Computed values

Within r2SCAN on r2SCAN+rVV10 geometries, a surface Hf atom (bonded to 6 O, and to O of the adsorbate; 3.2 Å below the adsorbate-free surface's top heavy atom) beside intact adsorbed iPrOH on amorphous HfO₂ with 6.7 OH groups/nm² (adsorbed at a surface density of 0.84 × 10¹⁴ per cm²) (remark: one small patch, and a learned potential made the glass) is found to have a Q_Bader of Hf (ground state) of 2.63 e and a final-state partial charge on Hf from Bader analysis, including the charge of the core hole of 2.78 e.